First-principles data

HSE06 hybrid DFT run on SnAg3Te3 (R-3, #148) finished: calculated energy band gap = 0.7 eV
r2SCAN meta-GGA run on Ir5Ti4MgSc2 (Immm, #71), NM calculation finished: volume = 16 A^3/atom
r2SCAN meta-GGA run on TaCu2AgS4 (P-42m, #111) finished: heat of formation = -0.7 eV per atom
Eliashberg theory (on r2SCAN's linear response, with PBEsol's spin-orbit correction) run on Hf2Se (dihafnium selenide) (P-3m1, #164) finished: Sommerfeld constant from r2SCAN with any spin-orbit coupling correction included = 2.61 mJ/(mol K²), superconducting transition temperature from anisotropic Eliashberg theory in r2SCAN, including any correction for spin-orbit coupling = 0.0 K, EPC constant λ (r2SCAN, SOC-corrected where applicable) = 0.19, Tc (iso. Eliashberg, r2SCAN, incl. any SOC correction) = 0.0 K, λ⟨ω²⟩ = 39.8 meV², logarithmic moment ω_log of the Eliashberg spectral function at the r2SCAN level, after any spin-orbit correction = 10.7 meV